{"formula": "Sr3WO6", "sg": "C2/m", "case": "+2% biaxial strain in the (010) plane", "xc": "MS2", "hole effective mass mh* harmonically averaged over directions [m0]": 2.458}
{"formula": "C11H17NO3", "sg": "P1", "xc": "HISS", "remark": "doubtful", "hole effective mass mh* harmonically averaged over directions [m0]": 7.566}
{"formula": "C8H4N2", "sg": "P2_1/c", "case": "at 1.5 GPa", "xc": "r2SCAN+D3(BJ)", "hole effective mass mh* harmonically averaged over directions [m0]": 1.421}
{"formula": "C24H20Si", "sg": "P-42_1c", "case": "+1% equibiaxial strain in (110), other strain components zero", "xc": "rVV10", "remark": "doubtful: the cell isn't fully relaxed", "hole effective mass mh* harmonically averaged over directions [m0]": 2.769, "strain-induced change in total energy [meV per atom]": 0.296, "average of the two in-plane principal stresses (tension taken as positive) [GPa]": 0.237}
{"formula": "C8H6Te2", "sg": "P2_1/c", "xc": "HSE06+D3", "remark": "doubtful", "hole effective mass mh* harmonically averaged over directions [m0]": 1.468}
{"formula": "Hg3Zn3SSe5", "sg": "P3m1", "xc": "TASK", "hole effective mass mh* harmonically averaged over directions [m0]": 0.316}
{"formula": "In3Ga2As5", "sg": "C2", "xc": "DFT (r2SCAN)", "hole effective mass mh* harmonically averaged over directions [m0]": 0.078}
{"formula": "C14H12N2O4", "sg": "P-1", "case": "biaxially strained by -0.8% in the (001) plane", "xc": "rVV10", "remark": "doubtful", "hole effective mass mh* harmonically averaged over directions [m0]": 3.920}
{"formula": "SnP", "sg": "Cmc2_1", "xc": "r2SCAN+D3(BJ)", "hole effective mass mh* harmonically averaged over directions [m0]": 0.379}
{"formula": "SrAg2GeS4", "sg": "Pmn2_1", "case": "biaxially strained by +3% in the (100) plane", "xc": "WC", "hole effective mass mh* harmonically averaged over directions [m0]": 1.368}
{"formula": "Zn4S2SeTe", "sg": "P3m1", "case": "under uniaxial strain of -2% in the [0001] direction", "xc": "DFT (r2SCAN)", "hole effective mass mh* harmonically averaged over directions [m0]": 0.336, "strain-induced change in total energy [meV per atom]": 3.376, "σ_uniaxial (tensile > 0) [GPa]": -2.256}
{"formula": "GeSi5", "sg": "P2/c", "case": "biaxially strained by +3% in the (001) plane", "xc": "MS2", "hole effective mass mh* harmonically averaged over directions [m0]": 0.233, "strain-induced change in total energy [meV per atom]": 19.53, "average of the two in-plane principal stresses (tension taken as positive) [GPa]": 4.978}